First-principles data

compound  symmetry  system  method  remark  result
Ta2VC3  Immm  (001) surface, 13.7 Å film  PET-MAD-S 1.6 (machine-learned potential)  -  surface energy σ 3.6 J/m²
orthorhombic TaTiSi2  Immm, #71  (100) face, 5.4 Å thick film  DFT (LDA)  doubtful  density of states within about 0.2 eV of the Fermi energy 0.859 states/eV per atom